HN(CH3)2* ⟶ N(CH3)2* + H* at the Si-terminated (011) facet of IrSi (lattice constants b < a < c) by harmonic transition-state theory on r2SCAN+rVV10//rev-vdW-DF2 (remark: the same calculation in rev-vdW-DF2 missed its lab check on barriers) -> log₁₀ of the forward rate constant kf (s⁻¹) at 200 °C 6.2, log₁₀ of the forward rate constant kf (s⁻¹) at 300 °C 7.4, log₁₀ of the forward rate constant kf (s⁻¹) at 400 °C 8.3, common logarithm of the rate constant of the back reaction in s⁻¹ per site, at 300 °C and unit coverages 6.7, reactive sticking coefficient at 300 °C (log10) 0.0